With harmonic transition-state theory on rev-vdW-DF2, we obtain for the reaction MoH2(EtCp)2* → MoH2(cyclo[C(CH2CH2)CHCHCHCH])(EtCp)* + H* on Mo(110) precovered with 1.7 (EtCp) per nm² (slab area 1.75 × 10⁻¹⁴ cm² per cell) (remark: this method missed its lab check on clean surfaces' barriers; may be too fast, as any rise to the separated fragments isn't counted) a log10 of the reactive sticking coefficient at 300 °C, neglecting site blocking by the layer of 0.0.
Calculations on HCHO* → HCO* + H* on Ru(0001) precovered with 2.9 tmm nm⁻² (1.02 nm² cell, tmm: trimethylenemethane) with harmonic transition-state theory on RPBE//rev-vdW-DF2 (remark: any barrier to entering the layer is left out) yield a log10 of the reactive sticking coefficient at 300 °C, neglecting site blocking by the layer of -7.3.